Computed values

formula, system, method, remark, mean bond length of N bound to 4 cations (inside the film) [Å], mean Bader charge of N bound to 4 cations (inside the film) [e]
a free-standing (111) film of 5 cation layers cut from polar orthorhombic (Pca21) Hf0.5Zr0.5O2, "polar axis c, Hf and Zr in alternate planes, with 4 × (O replaced by NH) on each face per 45 Å² cell", r2SCAN+rVV10, not checked against measurements, 2.11, -1.66